Simulation summary

formula, symmetry, system, method, remark, result
reaction of adsorbed MoCl₅ with adsorbed Al to give adsorbed MoCl₄ and adsorbed AlCl on Mo(321) pre-covered with 5.4 Al atoms per nm², -, slab area 1.11 × 10⁻¹⁴ cm² per cell, RPBE//rev-vdW-DF2, it may split as it lands; the top lies below the separated reactants or products, activation energy Ea (reference: reactants adsorbed separately) -0.03 eV
(201) facet of antipolar orthorhombic HfO₂ (Pbca), -, "long axis a, water at μ = -1.0 eV w.r.t. the isolated H2O energy at 0 K, minimum-energy termination found", r²SCAN+rVV10, not checked against measurements, water coverage 8.1 H2O per nm²
(001)-oriented polar orthorhombic Hf₀.₅Zr₀.₅O₂ (space group Pca2_1) between short-circuited titanium-terminated TiN(111) electrodes, -, "8 cation planes thick, ordered alloy, rock-salt TiN strained to fit the film, abrupt single-domain model, polarization counted from cubic fluorite, with Ru in place of the metal of the electrode's first plane at its top interface, polarized toward the top interface, planes counted from the interface that the polarization points away from", r²SCAN+rVV10, not checked against measurements, local density of states at the Fermi energy in cation plane 7 0.0017 per eV per cation; local density of states at the Fermi energy in cation plane 8 0.025 per eV per cation
F interstitial transport along the (011) twin in C54-structured TiSi₂, -, axes ordered a < b < c, GGA-PBEsol, not checked against measurements; some host atoms leave their sites in the lowest form, "lowest-direction migration energy relative to bulk 0.92 eV; migration barrier in the easiest direction minus the bulk's, plus the segregation energy -0.27 eV"
"thermal ALD of Ir on Ir(111) from Ir(CH2CHCH2)(CO)3, then CH3OH", -, "doses: 10 Pa for 2 s then 100 Pa for 10 s, with 5 s purges", a mean-field microkinetic model on rev-vdW-DF2 (worse than guessing on published processes), "this model missed its lab check; the model has no sink for the precursor's carbon, so any that stays limits growth; no growth of Ir, with solid C favoured; that may be false, as this functional puts deposition too far uphill; a gap in growth may be false, as a full layer can jam in the model", net Ir growth per cycle at 200 °C 0.087 atoms/nm²
β-Si3N4(0001) with 6.0 Cl and 6.0 NH per nm², -, "band of the antisymmetric Si-N stretch of NH bonded to two Si (mixed with the bend of NH bonded to two Si; 9 modes per cell), computational cell 1.5 nm² in area", rev-vdW-DF2, not checked against measurements, IR intensity per cell with the field normal to the surface 11 km/mol
GaP (F-43m) with a substitutional selenium concentration of 1.5×10²¹ cm⁻³ (6.25% of the phosphorus sublattice), -, "neutral dopants arranged periodically, fixed undoped r2SCAN cell, without spin-orbit interaction", r²SCAN, the same calculation in HSE06 missed its lab check; the sampled k-points may miss some valleys, EF − EV 2.170 eV; electron optical mass 0.402 mₑ; bare free-carrier plasmon energy 2.30 eV
carbon, Fd3̄m, "Ru_C, charge -1, spin 1/2, about C3v symmetry, nucleus: C with 4 C at 1.50 to 1.56 Å and 1 Ru at 2.47 Å, 2.47 Å from the atom with the most spin, mean of 3 alike", DD-PBE0 on HSE06 geometries, -, ¹³C Fermi contact term a -8.63 MHz; dipolar ¹³C hyperfine coupling constant T (A∥ = a_iso + 2T) -0.76 MHz; Voronoi spin population of the atom 0.010 electrons
O vacancy near the interface of HfO₂/SiO₂ on the (110) surface of Si, -, "0.3 Å into a-SiO₂ from interface 2 (first SiO₂-HfO₂ interface), site bonded to 1 Hf and 1 Si", HSE, one site in one model; a metastable level; includes a wider rearrangement of the stack; this method missed its lab check, Fermi energy relative to the Si VBM at which charge states +1 and 0 are equally stable 0.46 eV; distance of the (+1/0) trap level below EC of Si 0.67 eV; +1/0 CTL referenced to the VBM of amorphous SiO₂ 4.16 eV; energy from the +1/0 transition level up to the amorphous SiO₂ CBM 3.31 eV; +1/0 CTL referenced to the VBM of amorphous HfO₂ 3.31 eV; energy from the +1/0 transition level up to the amorphous HfO₂ CBM 2.24 eV
diamond cubic Si, Fd-3m, "As on Si's site next to Pt on Si's site, net spin 1 μB at charge 0 and 2 μB at charge -1", DD-r²SCAN, "the spin is unsure; from an extrapolated curve; such barriers missed their lab check, and real ones can be far lower", "Eb,p (classical, CC diagram, q = -1 before capture) 1.19 eV"
hydroxylated (0001) surface of α-Al₂O₃ at a bridging OH coverage of 15.3 nm⁻², -, "band of the symmetric Si-O stretch of O bonded to C and Si (mixed with the skeletal bend at Si bonded to C and three O; the higher in wavenumber of 2 such; one mode per cell) at the reacting site after the step O-H* + SiPh(OMe)3 → O-SiPh(OMe)2* + MeOH, computational cell 1.4 nm² in area", GGA-PBEsol, not checked against measurements; the product may have lower forms, IR intensity per cell with the field normal to the surface 2.3 km/mol
"La-substituted rutile TiO₂ with interstitial lithium (16-f.u. supercell, 1 La_Ti, 1 Li_i)", -, "lowest-energy configuration found, relaxed to zero stress, space group P1, ideal rutile axes with a ≤ b, single domain at 0 K and constant strain", r²SCAN+rVV10 with PBEsol's Born charges and ε∞, this method missed its lab check; the rutile cell is partly reconstructed; the rutile cell can't hold a distortion that may lower it; undoped rutile TiO2 comes out much too soft, lowest principal static dielectric constant 89.2; intermediate principal static relative permittivity 103; static dielectric constant κ along the highest-permittivity principal axis 205